HSE06 predicts that cubic Co-Hf-Ga compound Co₄HfGa₃ in Im3̄m, no. 229 (remark: doubtful) has a formation energy of -0.23 eV per atom.
PBEsol gives hexagonal lanthanum palladium tin arsenide La₂Pd₂SnAs in P6̄m2, no. 187 a formation energy of -1.04 eV per atom.
PBEsol predicts that TaCoGe in P63mc has a bulk modulus of 200 GPa.
MACE-MPA-0 (machine-learned potential) predicts that monoclinic HfSnSi₂O₇ in C2, no. 5 has a shear modulus (Hill average) of 61.12 GPa, a Young's modulus (Hill average) of 157.7 GPa, a highest zone-centre vibration of the computed cell of 963.5 cm⁻¹, a Poisson's ratio (Hill average) of 0.290, a longitudinal speed of sound in a polycrystal of 6.208 km/s and a transverse speed of sound in a polycrystal of 3.377 km/s.
r2SCAN gives tetragonal Zr-Rh-Pd-Al compound ZrRhPdAl in I4̄m2, no. 119 a density of states within about 0.2 eV of the Fermi level of 0.340 states/eV per atom, a mean Fermi velocity of 2.886 10⁵ m/s, a Drude plasma energy (mean over directions) of 2.012 eV, a Drude plasma energy (in the basal plane) of 1.767 eV, a Drude plasma energy (along c) of 2.430 eV and a resistivity times mean free path, ρλ (mean over directions) of 42.77 10⁻¹⁶ Ω m².
r2SCAN+rVV10 gives MnSnF6 in P-1 (remark: not the ground state; doubtful: it relaxed to a cell whose proportions differ from the given one's by over 8%) a magnetic moment of 0.62 μB per atom.
SCAN gives hexagonal Y-Cu-Zn-Al compound Y₃CuZn₂Al₃ in P6̄2m, no. 189 a formation energy of -0.58 eV per atom.
SOGGA gives monoclinic YLaRbKTe₄ in P2/m, no. 10 (remark: without LO-TO splitting) a highest zone-center phonon of 165 cm⁻¹.
PBEsol predicts that Ga2O3 in R-3 (at 3 GPa) has a calculated smallest direct gap of 3.071 eV. Measurements on Ga2O3 (β, C2/m) at ambient pressure find a smallest direct gap of 4.9 eV (ARPES).
PET-MAD-S 1.6+D3(BJ) (machine-learned potential) gives Rb2Pt in Fm-3m a shear modulus (Hill average) of 6.72 GPa, a Young's modulus (Hill average) of 17.95 GPa, an elastic constant C11 of 31.07 GPa, an elastic constant C12 of 11.65 GPa, an elastic constant C44 of 5.24 GPa and a Poisson's ratio (Hill average) of 0.335.
SOGGA predicts that Ca4MnFeN4 in Cm (remark: not the ground state) has a density of states within about 0.4 eV of the Fermi level of 0.464 states/eV per atom, a spin polarisation near the Fermi level of 19.11 %, a largest spin moment on one atom of 1.719 μB and an energy of mixing from Ca2FeN2 and Ca2MnN2 in the C2/m structure of -1.580 meV/atom.
PET-MAD-S 1.6 (machine-learned potential) gives K2TeBr4 in I4/mmm a lowest optical phonon at the zone centre (negative if imaginary) of 38.81 cm⁻¹.
PBEsol gives cubic Nb-Pt-Cu-Al compound NbPtCuAl in F4̄3m, no. 216 a calculated band gap of 0.00 eV.
PBEsol predicts that trigonal Zn₃Cd₃SeTe₅ in P3m1, no. 156 (+2% [0001] uniaxial strain) has a volume of 30.3 Å³ per atom.
PBEsol predicts that rhombohedral barium lanthanum telluride BaLaTe₂ in R3̄m, no. 166 has an elastic constant C13 of 37.49 GPa, an elastic constant C33 of 63.41 GPa, an elastic constant C44 of 39.76 GPa, a Poisson's ratio (Hill average) of 0.282, a longitudinal speed of sound in a polycrystal of 3.542 km/s and a transverse speed of sound in a polycrystal of 1.951 km/s.
r2SCANh predicts that cinnabar CdTe in P3₁21, no. 152 (under biaxial strain of +2.4% in the (101̄0) plane, other dimensions fixed) has a calculated band gap of 1.02 eV. When unstrained CdTe (cubic, F-43m) is measured, the band gap is 1.44 eV (direct).